First-principles data

- reaction Ru(dmpd)2* → Ru(CH3C(CH)CHC(CH2)CH3)(dmpd)* + H* on Ru(0001) precovered with 3.8 NH per nm², 1.59 nm² cell, dmpd: 2,4-dimethylpentadienyl: RPBE//rev-vdW-DF2 (remark: the barrier may be too low, as DFT didn't follow the whole path; the reactant is unbound in this method, so this means little) energy barrier for the surface reaction from the adsorbed initial state 1.00 eV
- reaction MoCp(CO)* → Mo(CO)* + (Cp)* on Mo(321): r²SCAN+rVV10//rev-vdW-DF2 (remark: the same calculation in rev-vdW-DF2 missed its lab check; the barrier may be far too high, as the path may not begin at the reactant's lowest pose; DFT didn't follow the whole path) energy barrier for the surface reaction from the adsorbed initial state 0.83 eV
- dissociation of adsorbed Ti(CH2) into adsorbed Ti and adsorbed CH2 on the Al-terminated Al3Ti(110) surface: rev-vdW-DF2 (remark: this method missed its lab check; the program warned about an electronic state) energy barrier for the surface reaction from the adsorbed initial state 0.74 eV
- the reaction AlH2(acac)* → AlH(acac)* + H* on Ni(111), acac: acetylacetonate: rev-vdW-DF2 (remark: this method missed its lab check; a bond is so stretched that an adsorbate may be little more than its pieces; a pose with a barely broken bond is lower) energy barrier for the surface reaction from the adsorbed initial state 0.00 eV